Computed values

- adsorbate-free C54-TiSi₂(001) with respect to amorphous SiO₂ with 4.1 surface OH groups/nm², initial uptake of (cyclopentadienyl)trimethoxohafnium with no inhibitor, precursor at 10 Pa: transition-state theory on rev-vdW-DF2//r2SCAN+rVV10 (no better than guessing on published processes) (remark: this method missed its lab check on sticking probabilities; first steps on ideal surfaces, not a film's selectivity; one patch of a glass that a learned potential made; the slab has a lower form; this approach missed its lab check on selectivity; uptake on TiSi2(001) may be too high) log₁₀ of the uptake-rate ratio of TiSi₂(001) to SiO₂ at 150 °C 0.0, log₁₀ of the uptake-rate ratio of TiSi₂(001) to SiO₂ at 250 °C 0.3, log₁₀ of the uptake-rate ratio of TiSi₂(001) to SiO₂ at 350 °C 1.6